First-principles data

We ran PBEsol+SOC on GdYO4 in Cm (on the lattice of LuYO4) and found that its total magnetic moment per atom is 1.2 μ_B/atom.